ωB97M(2) with measured sublimation enthalpies predicts that the reaction Ir(hfac)(CO)2(g) + 7 H2O(g) → Ir(s) + CF3CHO(g) + 5 CO2(g) + 11/2 H2(g) + 3 HF(g) (hfac: hexafluoroacetylacetonate) (remark: the same calculation in ωB97M-V missed its lab check) has a reaction enthalpy at 298 K of 0.73 eV.

ωB97M(2) with measured sublimation enthalpies and rev-vdW-DF2's formation energy of the solid predicts that the reaction 5 TiCpCl3(g) + 7 SiH3N(CH3)2(g) → Ti5Si3(s) + 4 cyclo[CH(SiH3)CHCHCHCH](g) + CpH(g) + 7 CH3NCH2(g) + 15 HCl(g) (remark: the same calculation in ωB97M-V missed its lab check) has a reaction enthalpy at 298 K of 25.43 eV.

ωB97M-V with measured sublimation enthalpies and rev-vdW-DF2's formation energy of the solid predicts that the reaction MoH2Cp2(g) + 4 SiHCl3(g) → MoSi2(s) + 2 SiCl4(g) + 5 C2H2(g) + H2(g) + 4 HCl(g) (remark: this method missed its lab check) has a reaction enthalpy at 298 K of 10.77 eV.

ωB97M(2) with measured sublimation enthalpies and rev-vdW-DF2's formation energy of the solid gives the reaction TiCpCl3(g) + 7/2 SiHCl3(g) + 6 H2(g) → TiSi2(s) + 3/2 SiCl2(g) + 5/2 C2H4(g) + 21/2 HCl(g) (remark: the same calculation in ωB97M-V missed its lab check) a reaction enthalpy at 298 K of 10.70 eV.

ωB97M(2) with measured sublimation enthalpies and rev-vdW-DF2's formation energy of the solid gives the reaction 3 MoF5(g) + 6 SiH3CH3(g) → Mo3Si(s) + 5 SiF3CH3(g) + 9 H2(g) + CH3(g) (remark: the same calculation in ωB97M-V missed its lab check) a reaction enthalpy at 298 K of -21.81 eV.

ωB97M-V with measured sublimation enthalpies gives the reaction Rh(MeCp)(chd)(g) + 5/4 chd(g) → Rh(s) + 13/4 C6H6(g) + 11/4 H2(g) (chd: 1,3-cyclohexadiene) (remark: this method missed its lab check) a reaction enthalpy at 298 K of -1.13 eV.

ωB97M(2) with measured sublimation enthalpies and rev-vdW-DF2's formation energy of the solid predicts that the reaction Ni(iPr-amd)2(g) + Al(CH3)3(g) → NiAl(s) + HiPr-amd(g) + CH3CHCH2(g) + 5/3 CH3CCH(g) + CH3CN(g) + HCN(g) + 25/6 H2(g) (HiPr-amd: N,N'-diisopropylacetamidine, iPr-amd: N,N'-diisopropylacetamidinate) (remark: the same calculation in ωB97M-V missed its lab check) has a reaction enthalpy at 298 K of 5.05 eV.

ωB97M-V with measured sublimation enthalpies predicts that the reaction MoCp2Cl2(g) + SiH4(g) → Mo(s) + 2 CpH(g) + SiCl2(g) + H2(g) (remark: this method missed its lab check) has a reaction enthalpy at 298 K of 0.30 eV.

ωB97M-V with measured sublimation enthalpies predicts that the reaction WCl6(g) + 3 H2O(g) → W(s) + 3/2 O2(g) + 6 HCl(g) (remark: this method missed its lab check) has a reaction enthalpy at 298 K of 6.91 eV.

ωB97M-V with measured sublimation enthalpies gives the reaction Ni(EtCp)2(g) + 28 N2O(g) → Ni(s) + 14 CO2(g) + 9 H2(g) + 28 N2(g) (remark: this method missed its lab check) a reaction enthalpy at 298 K of -83.83 eV.

ωB97M(2) with measured sublimation enthalpies and rev-vdW-DF2's formation energy of the solid gives the reaction Ni(acac)2(g) + 2 SiH4(g) → NiSi2(s) + 2 CH2CCHCCH(g) + 3 H2(g) + 4 H2O(g) (acac: acetylacetonate) (remark: the same calculation in ωB97M-V missed its lab check) a reaction enthalpy at 298 K of 6.02 eV.